Computed values

formula	space group	case	theory	rise of the most magnetic element's moment at the face [μB]
orthorhombic SnIn2Pd2Co4Sc3	Immm	face: (0 1 0)	the study of a magnetic slab (r²SCAN)	0.07